clean (110) surface of tungsten, (cyclopentadienyl)tris(dimethylamido)hafnium adsorbed on a full inhibitor layer of ethanol (bound by EtOH → C2H5O* + ½ H2; 6.7 per nm²), slab cell with a surface area of 1.48 nm²; rev-vdW-DF2//r2SCAN+rVV10 (remark: not checked against measurements); molecular adsorption energy, E(surface + molecule) − E(surface) − E(molecule) -0.66 eV
cubic CTa [Fm3̄m, #225], 1/2[11̄0](111) slip; LDA on r2SCAN geometries (remark: not checked against measurements); unstable stacking fault energy γ_usf with relaxation only normal to the slip plane 2926 mJ/m²
protonolysis reaction AlH(CH₃)₂(g) + HCOOH(g) → Al(HCOO)(CH₃)₂(g) + H₂(g); PBE0-D3(BJ)//ωB97X-D3(BJ); H(products) − H(reactants) at 298 K -193.3 kJ/mol
a-InGaZnO₄ (cooling rate 270 K/ps), O atom (bonded to 1 In and 3 Zn at 1.96 to 2.22 Å), no defects, quench #6; LAK on r2SCAN geometries (remark: such values missed their lab check; a learned potential made the glass; the sign means little, as η is near 1); NQCC C_Q for ¹⁷O -3.24 MHz